Crystal  Space group  System  Method  Result
Os (osmium)  P63/mmc  Mn replacing Os at the I_2 fault, (0001) plane,  DFT (r2SCAN)  magnetic moment of Mn (on the site nearest the fault plane) 3.17 μB; magnetic moment of Mn (far from the fault) 2.77 μB
Ir (iridium)  Fm-3m  interstitial N paired with Mn substituting for Ir, 108-site supercell, pair separation 3.22 Å, 2 common host neighbors, N coordinated by 4 Ir  DFT (r2SCAN)  magnetic moment of Mn 3.60 μB; magnetic moment of N 0.00 μB
Mo2C  Pbcn  Mn migration by the vacancy mechanism, on Mo's site, paired with a vacancy of Mo, axes a < c < b  PBEsol on r²SCAN geometries  magnetic moment of Mn (at the transition state) 2.31 μB
Ti2AlN  P63/mmc  Mn on Al's site  RPBE on r²SCAN geometries  magnetic moment of Mn 3.30 μB
TiB2 (titanium diboride)  P6/mmm  vacancy-mediated migration of Mn, substitutional on the Ti site, paired with V_Ti  PBEsol on r²SCAN geometries  magnetic moment of Mn (in the lowest state) 1.35 μB
CNTi2  I41/amd  Mn replacing Ti, atomically ordered alloy  RPBE on r²SCAN geometries  magnetic moment of Mn 2.68 μB
Ta2AlC  P63/mmc  Mn migration by the interstitial mechanism  optB86b-vdW on r²SCAN geometries  magnetic moment of Mn (in the lowest state) 1.59 μB
Cu (copper)  Fm-3m  Mn-P complex formed by replacing two Cu atoms with one Mn and one P, supercell of 108 sites, pair distance 2.56 Å, ideal sites 2.53 Å apart, 4 shared host neighbours  DFT (r2SCAN)  magnetic moment of Mn 3.86 μB; magnetic moment of P 0.01 μB